| Compound | Symmetry | Method | Volume [Å³/atom] |
|---|---|---|---|
| Al3In3As5Sb | P3m1 | MS-B86bl | 27.1 |